Computed values

When a surface F atom (bonded to Hf; 0.5 Å below the adsorbate-free surface's top heavy atom) beside intact adsorbed NH3 on fluorinated ($\bar{1}$11) facet of m-HfO$_{2}$ (θ_F = 18.3 nm⁻²) (adsorbate coverage of 0.76 per nm²) is calculated with r²SCAN on r²SCAN+rVV10 geometries (remark: the surface is metastable, as it has a lower form; a bond of the surface opens), the F Bader charge (ground state) is -0.68 e and the Bader charge on core-ionised F, counting the hole's positive charge is 0.04 e.